compound  space group  case  functional  result
(110)-oriented full-Heusler Co2CrAl surface  -  top layer Co2CrAl, then Co2CrAl  DFT (r2SCAN)  vertical relaxation of surface cobalt (negative towards the centre of the slab) 0.02 Å; vertical relaxation of surface chromium (negative towards the centre of the slab) -0.04 Å; vertical relaxation of surface aluminum (negative towards the centre of the slab) -0.04 Å
Y5Zn4Al  P4/mmm  (110) surface, ending in Y5Zn4Al over Y5Zn4Al  DFT (r2SCAN)  vertical relaxation of surface zinc (negative towards the centre of the slab) -0.11 Å; vertical relaxation of surface aluminum (negative towards the centre of the slab) -0.11 Å; vertical relaxation of surface yttrium (negative towards the centre of the slab) -0.01 Å
(10-11)-oriented Au1 Ni2 Sn4 surface  R-3m  top layer Sn, then Sn and Ni  DFT (r2SCAN)  vertical relaxation of surface tin (negative towards the centre of the slab) -0.22 Å
(100)-oriented Ba2 Fe1 S5 Sb1 surface  Pnma  top layer S, then Sb  r2SCAN+rVV10  vertical relaxation of surface sulfur (negative towards the centre of the slab) -0.24 Å
Sr2CoF6  P21/c  (10-2) surface, ending in F over F and Sr  r2SCAN+U  vertical relaxation of surface fluorine (negative towards the centre of the slab) -0.37 Å
(10-10)-oriented As2 Sc3 Te1 surface  P63/mmc  top layer 0.5 Te (out of ScTe), then Sc (out of ScAs), As (out of ScAs), ScTe0.5 (out of ScTe) and ScAs  DFT (r2SCAN)  vertical relaxation of surface tellurium (negative towards the centre of the slab) 0.05 Å
(101)-oriented In1 Ru1 Sc2 surface  P4/mmm  top layer a half layer of Ru, then Sc  DFT (r2SCAN)  vertical relaxation of surface ruthenium (negative towards the centre of the slab) -0.43 Å
rock-salt RbF  Fm-3m  (210) surface, ending in half a plane of RbF over RbF  DFT (r2SCAN)  vertical relaxation of surface fluorine (negative towards the centre of the slab) -0.10 Å; vertical relaxation of surface rubidium (negative towards the centre of the slab) -0.03 Å
PbPo  Fm-3m  (100) surface, ending in PbPo over PbPo  r2SCAN+rVV10  vertical relaxation of surface lead (negative towards the centre of the slab) -0.21 Å; vertical relaxation of surface polonium (negative towards the centre of the slab) 0.06 Å
GdCuAs2  P4/nmm  (100) surface, ending in GdCuAs2 over GdCuAs2  DFT (r2SCAN)  vertical relaxation of surface gadolinium (negative towards the centre of the slab) -0.18 Å; vertical relaxation of surface copper (negative towards the centre of the slab) -0.36 Å
(010)-oriented In4 Ni1 Sr1 surface  Cmcm  top layer a half layer of In, then In  DFT (r2SCAN)  vertical relaxation of surface indium (negative towards the centre of the slab) -0.24 Å
(001)-oriented Ge1 Si1 Ti1 surface  Cmcm  top layer a half layer of Ge1 Si1 Ti1, then Ge1 Si1 Ti1  DFT (r2SCAN)  vertical relaxation of surface titanium (negative towards the centre of the slab) -0.17 Å; vertical relaxation of surface silicon (negative towards the centre of the slab) -0.13 Å; vertical relaxation of surface germanium (negative towards the centre of the slab) 0.16 Å
Sr5InGe2  I4/mcm  (112) surface, ending in half a plane of Sr over Sr  DFT (r2SCAN)  vertical relaxation of surface strontium (negative towards the centre of the slab) -0.26 Å
(100)-oriented Co3 Fe2 Ni2 surface  C2/m  top layer Fe, then Co  DFT (r2SCAN)  vertical relaxation of surface iron (negative towards the centre of the slab) -0.16 Å
(111)-oriented B6 La1 surface  Pm-3m  top layer 3 B, then La  DFT (r2SCAN)  vertical relaxation of surface boron (negative towards the centre of the slab) -0.14 Å
(110)-oriented CrB-type NbB surface  Cmcm  top layer Nb, then B  DFT (r2SCAN)  vertical relaxation of surface niobium (negative towards the centre of the slab) -0.14 Å
Ag2CrO2(PO4)  C2/m  (20-1) surface, ending in 2 Ag over O  DFT (r2SCAN)  vertical relaxation of surface silver (negative towards the centre of the slab) -0.76 Å
(110)-oriented Au1 Sb1 Te1 surface  C2/c  top layer AuTe, then Sb  r2SCAN+rVV10  vertical relaxation of surface gold (negative towards the centre of the slab) -0.44 Å; vertical relaxation of surface tellurium (negative towards the centre of the slab) 0.16 Å
Ti4SiC2  Cmcm  (100) surface, ending in Ti4SiC2 over Ti4SiC2  DFT (r2SCAN)  vertical relaxation of surface silicon (negative towards the centre of the slab) 0.17 Å; vertical relaxation of surface carbon (negative towards the centre of the slab) -0.11 Å
(101)-oriented Al2 Ca3 O6 surface  I4/mmm  top layer AlO, then O  DFT (r2SCAN)  vertical relaxation of surface aluminum (negative towards the centre of the slab) -0.15 Å; vertical relaxation of surface oxygen (negative towards the centre of the slab) 0.16 Å
(10-10)-oriented Pb1 S2 Ta1 surface  P63/mmc  top layer a half layer of Pb2S4, then Ta  DFT (r2SCAN)  vertical relaxation of surface lead (negative towards the centre of the slab) 0.23 Å
(110)-oriented Hf5 Si4 surface  P41212  top layer a half layer of Hf, then 2 Si  DFT (r2SCAN)  vertical relaxation of surface hafnium (negative towards the centre of the slab) -0.17 Å
(121)-oriented perovskite SmNiO3 surface  Pnma  top layer O, then 4 O and 2 Sm  DFT (r2SCAN)  vertical relaxation of surface oxygen (negative towards the centre of the slab) -0.82 Å
Fe3Si  Fm-3m  (110) surface, ending in Fe3Si over Fe3Si  DFT (r2SCAN)  vertical relaxation of surface silicon (negative towards the centre of the slab) -0.01 Å
(101)-oriented Co1 Pt4 surface  I4/mmm  top layer a half layer of Co, then Pt  DFT (r2SCAN)  vertical relaxation of surface cobalt (negative towards the centre of the slab) -0.39 Å
Pt3Al  Pm-3m  (110) surface, ending in half a plane of Pt over PtAl  DFT (r2SCAN)  vertical relaxation of surface platinum (negative towards the centre of the slab) -0.19 Å
Ba4Sn2O  P21/m  (110) surface, ending in Ba over Ba and Sn  DFT (r2SCAN)  vertical relaxation of surface barium (negative towards the centre of the slab) -0.26 Å
(11-20)-oriented Al3 Hf1 Rh4 surface  R-3m  top layer Al3 Hf1 Rh4, then Al3 Hf1 Rh4  DFT (r2SCAN)  vertical relaxation of surface hafnium (negative towards the centre of the slab) 0.12 Å
(31-1)-oriented S3 Se1 Sr4 surface  C2/m  top layer S3 Se1 Sr4, then S3 Se1 Sr4  r2SCAN+rVV10  vertical relaxation of surface strontium (negative towards the centre of the slab) -0.06 Å; vertical relaxation of surface sulfur (negative towards the centre of the slab) -0.02 Å; vertical relaxation of surface selenium (negative towards the centre of the slab) 0.10 Å
(100)-oriented Ba1 O5 Y2 Zn1 surface  Pnma  top layer 2 O, then Y  DFT (r2SCAN)  vertical relaxation of surface oxygen (negative towards the centre of the slab) -0.06 Å
(01-1)-oriented β-BiTaO4 surface  -  top layer O, then O and TaO  DFT (r2SCAN)  vertical relaxation of surface oxygen (negative towards the centre of the slab) 0.54 Å
(111)-oriented Ba2 Ca1 O6 Se1 surface  Fm-3m  top layer a half layer of Ca, then Ba  DFT (r2SCAN)  vertical relaxation of surface calcium (negative towards the centre of the slab) -0.25 Å